Simulation summary

Q: What does r2SCAN meta-GGA give for the MgSnBi2(110) surface (I-42d, No. 122) (7.1 Å thick film)?
A: The surface energy is 0.41 J m-2.

Task: estimate the HSE06 hybrid DFT result for tetragonal VZnGa$_{2}$(100) surface (I-4m2) (d$_{slab}$ = 3.6 Å) (remark: doubtful: it includes the strain energy of another functional's geometry).
Answer: surface energy 1.72 J m-2

Task: estimate the DFT (PBEsol) result for tetragonal CsNaHgTe$_{2}$(100) surface (I-4m2) (d$_{slab}$ = 4.8 Å).
Answer: surface energy 0.20 J m-2

Q: What does r2SCAN meta-GGA give for monoclinic Cu$_{2}$I$_{3}$(010) surface (Cc) (d$_{slab}$ = 12.3 Å)?
A: The surface energy is 0.15 J m-2.